hydrolytic cleavage in water of the germanium–hydrogen bond of germanium modeled as a GeH(GeH3)2–H cluster, 4 additional explicit water molecules, pure water, direct pathway without an adduct
functional: ωB97M-V/SMD//B3LYP-D4
remark: this method missed its lab check
Gibbs energy of the reactant complex relative to the separated reactants (25 °C): 22.1 kJ/mol
Gibbs energy of the transition state relative to the separated reactants (Ge-O forms, Ge-H breaks and 5 H transfers, 25 °C): 189.9 kJ/mol
Gibbs energy of the product complex relative to the separated reactants (25 °C): 24.3 kJ/mol

aqueous cleavage of the In-O bond of In(OH)2(H2O)-OZn(OH)(H2O)2 (a cluster model of an oxide of In, Ga, Zn or Sn, such as IGZO or ITO) by HF with H3O⁺, extra explicit H2O: 3, etchant: 1 mol/L, preassociated, pathway: metal binds incoming ligand first
functional: LC-ωPBE-D3(BJ)/SMD//B3LYP-D4
remark: this method missed its lab check; includes the metal's uptake of water; the metal may hold too few waters; forms with a further bridge, which can be much lower, were left out
Gibbs energy of the reactant complex relative to the separated reactants (25 °C): -98.3 kJ/mol
Gibbs energy of the first transition state relative to the separated reactants (In-F forms, 25 °C): -69.7 kJ/mol
Gibbs energy of the first intermediate relative to the separated reactants (with the bond whole and a new group other than water on the metal, 25 °C): -103.0 kJ/mol
Gibbs energy of the second transition state relative to the separated reactants (2 H transfers, 25 °C): -62.3 kJ/mol
Gibbs energy of the second intermediate relative to the separated reactants (with the bond whole and a new group other than water on the metal, 25 °C): -60.2 kJ/mol
Gibbs energy of the product complex relative to the separated reactants (25 °C): -82.9 kJ/mol

aqueous cleavage of the Ga-N bond of [Ga(OH)3-NH2]⁻ (a cluster model of GaN in an alkali) by acid hydrolysis with H3O⁺, microsolvated by 3 additional H2O, c(etchant) = 1 mol/L, bond hydrolysis
functional: LC-ωPBE-D3(BJ)/SMD//B3LYP-D4
remark: this method missed its lab check; includes the metal's uptake of water; the metal may hold too few waters
Gibbs energy of the reactant complex relative to the separated reactants (25 °C): -96.5 kJ/mol
Gibbs energy of the transition state relative to the separated reactants (Ga-N breaks, 25 °C): -53.3 kJ/mol
Gibbs energy of the product complex relative to the separated reactants (25 °C): -91.7 kJ/mol

In-P bond breaking by HF(aq) in InP modeled as an In(OH)2(H2O)-PH2 cluster, no further explicit waters, etchant at 1 mol/L, a path on which the metal first binds the new group
functional: LC-ωPBE-D3(BJ)/SMD//B3LYP-D4
remark: this method missed its lab check; includes the metal's uptake of water; the metal may hold too few waters
Gibbs energy of the reactant complex relative to the separated reactants (25 °C): -29.5 kJ/mol
Gibbs energy of the first transition state relative to the separated reactants (2 H transfers, 25 °C): 42.7 kJ/mol
Gibbs energy of the first intermediate relative to the separated reactants (with the bond whole and no new group other than water on the metal, 25 °C): 3.3 kJ/mol
Gibbs energy of the second transition state relative to the separated reactants (In-F forms and H transfer, 25 °C): 29.1 kJ/mol
Gibbs energy of the second intermediate relative to the separated reactants (with the bond whole and a new group other than water on the metal, 25 °C): -18.6 kJ/mol
Gibbs energy of the third transition state relative to the separated reactants (In-P breaks, 25 °C): 3.6 kJ/mol

the aqueous cleavage of the Si-O bond of Si(OH)2F-OSiH3 (a cluster model of SiO2) by H2SO4, 3 further explicit waters, etchant at 1 mol/L, its parts already together, associative path
functional: ωB97M-V/C-PCM//B3LYP-D4
remark: this method missed its lab check
Gibbs energy of the reactant complex relative to the separated reactants (25 °C): 17.2 kJ/mol
Gibbs energy of the first transition state relative to the separated reactants (Si-O forms, 25 °C): 31.9 kJ/mol
Gibbs energy of the first intermediate relative to the separated reactants (adduct, 25 °C): 28.5 kJ/mol
Gibbs energy of the second transition state relative to the separated reactants (H transfer, 25 °C): 76.1 kJ/mol
Gibbs energy of the second intermediate relative to the separated reactants (adduct, 25 °C): 66.1 kJ/mol
Gibbs energy of the third transition state relative to the separated reactants (Si-O breaks, 25 °C): 63.2 kJ/mol

aqueous HF + H3O⁺ etch step on an oxidized Ge nitride surface (cluster Ge(OH)3-NH2, Ge-N bond broken), 3 extra explicit H2O, [preassociated etchant] = 1 M, associative mechanism
functional: ωB97M-V/C-PCM//B3LYP-D4
remark: this method missed its lab check
Gibbs energy of the reactant complex relative to the separated reactants (25 °C): -5.2 kJ/mol
Gibbs energy of the intermediate relative to the separated reactants (adduct, 25 °C): -62.0 kJ/mol
Gibbs energy of the second transition state relative to the separated reactants (Ge-N breaks, 25 °C): -4.9 kJ/mol
Gibbs energy of the product complex relative to the separated reactants (25 °C): -84.3 kJ/mol

Si-O bond breaking by H3PO4(aq) in SiO2 modeled as a Si(OH)3-OSiH3 cluster, plus 3 explicit H2O, etchant conc. 1 M, proceeding associatively
functional: LC-ωPBE-D3(BJ)/SMD//B3LYP-D4
remark: this method missed its lab check
Gibbs energy of the reactant complex relative to the separated reactants (25 °C): 27.0 kJ/mol
Gibbs energy of the first transition state relative to the separated reactants (Si-O forms, 25 °C): 50.6 kJ/mol
Gibbs energy of the first intermediate relative to the separated reactants (adduct, 25 °C): 44.6 kJ/mol
Gibbs energy of the second intermediate relative to the separated reactants (adduct, 25 °C): 68.3 kJ/mol
Gibbs energy of the product complex relative to the separated reactants (25 °C): 31.6 kJ/mol

Si(OH)3–OSiH3 + H2O (aqueous Si–O cleavage assisted by H3PO4, SiO2 cluster model), plus 3 explicit H2O, etchant conc. 1 M, proceeding associatively
functional: DLPNO-CCSD(T)/CBS//B3LYP-D4 plus ωB97M-V/SMD solvation
remark: this method missed its lab check
Gibbs energy of the reactant complex relative to the separated reactants (25 °C): 18.2 kJ/mol
Gibbs energy of the first transition state relative to the separated reactants (Si-O forms, 25 °C): 69.7 kJ/mol
Gibbs energy of the first intermediate relative to the separated reactants (adduct, 25 °C): 69.6 kJ/mol
Gibbs energy of the second transition state relative to the separated reactants (H transfer, 25 °C): 86.5 kJ/mol
Gibbs energy of the second intermediate relative to the separated reactants (adduct, 25 °C): 84.9 kJ/mol
Gibbs energy of the third intermediate relative to the separated reactants (adduct, 25 °C): 95.5 kJ/mol

the aqueous cleavage of the Sn-O bond of Sn(OH)3-OIn(OH)2(H2O) (a cluster model of an oxide of In, Ga, Zn or Sn, such as IGZO or ITO) by F⁻, 3 further explicit waters, etchant at 1 mol/L, a path on which the metal first binds the new group
functional: LC-ωPBE-D3(BJ)/SMD//B3LYP-D4
remark: this method missed its lab check; includes the metal's uptake of water; the metal may hold too few waters; forms with a further bridge, which can be much lower, were left out
Gibbs energy of the reactant complex relative to the separated reactants (25 °C): -42.3 kJ/mol
Gibbs energy of the first transition state relative to the separated reactants (Sn-F forms, 25 °C): -20.4 kJ/mol
Gibbs energy of the intermediate relative to the separated reactants (with the bond whole and a new group other than water on the metal, 25 °C): -79.2 kJ/mol
Gibbs energy of the second transition state relative to the separated reactants (Sn-O breaks, 25 °C): -40.0 kJ/mol
Gibbs energy of the product complex relative to the separated reactants (25 °C): -45.5 kJ/mol

aqueous cleavage of the Si-F bond of Si(OSiH3)3-F (a cluster model of fluorinated SiO2) by water (helped by F⁻), plus 3 explicit H2O, etchant conc. 1 M, proceeding associatively
functional: LC-ωPBE-D3(BJ)/SMD//B3LYP-D4
remark: this method missed its lab check
Gibbs energy of the reactant complex relative to the separated reactants (25 °C): 23.8 kJ/mol
Gibbs energy of the first transition state relative to the separated reactants (Si-O forms, 25 °C): 54.8 kJ/mol
Gibbs energy of the first intermediate relative to the separated reactants (adduct, 25 °C): 37.8 kJ/mol
Gibbs energy of the second transition state relative to the separated reactants (2 H transfers, 25 °C): 47.6 kJ/mol
Gibbs energy of the second intermediate relative to the separated reactants (adduct, 25 °C): 38.9 kJ/mol
Gibbs energy of the third transition state relative to the separated reactants (Si-F breaks, 25 °C): 57.4 kJ/mol

Ge-Si bond breaking by HF(aq) in SiGe modeled as a GeH(SiH3)F-SiH3 cluster, plus 3 explicit H2O, etchant conc. 1 M, proceeding associatively
functional: ωB97M-V/SMD//B3LYP-D4
remark: this method missed its lab check
Gibbs energy of the reactant complex relative to the separated reactants (25 °C): 20.4 kJ/mol
Gibbs energy of the intermediate relative to the separated reactants (adduct, 25 °C): 40.4 kJ/mol
Gibbs energy of the second transition state relative to the separated reactants (Ge-Si breaks and H transfer, 25 °C): 154.7 kJ/mol
Gibbs energy of the product complex relative to the separated reactants (25 °C): -10.8 kJ/mol

cleavage of the Si–H bond in the SiGe cluster model Si(GeH3)3-H by aqueous F⁻, plus 3 explicit H2O, etchant conc. 1 M, proceeding associatively
functional: PBE0-D3(BJ)/SMD//B3LYP-D4
remark: this method missed its lab check
Gibbs energy of the reactant complex relative to the separated reactants (25 °C): 30.0 kJ/mol
Gibbs energy of the first transition state relative to the separated reactants (Si-F forms, 25 °C): 76.3 kJ/mol
Gibbs energy of the intermediate relative to the separated reactants (adduct, 25 °C): 59.8 kJ/mol
Gibbs energy of the second transition state relative to the separated reactants (Si-H breaks and H transfer, 25 °C): 121.2 kJ/mol
Gibbs energy of the product complex relative to the separated reactants (25 °C): 11.5 kJ/mol